Simulation summary

With LAK on r2SCAN geometries, we obtain for an O atom (bonded to 1 In and 2 Zn; 4.00 Å from the defect) at an O vacancy (charge 0; the missing O was bonded to 3 In; nearest metals In at 1.9 Å, In at 2.0 Å, In at 3.0 Å, Zn at 3.3 Å and In at 3.6 Å) in reduced-density amorphous InGaZnO<sub>4</sub> (ρ = 4.75 g cm⁻³) (remark: such values missed their lab check; a learned potential made the glass; the sign means little, as η is near 1) a ¹⁷O quadrupole coupling constant (C_Q) of -3.63 MHz.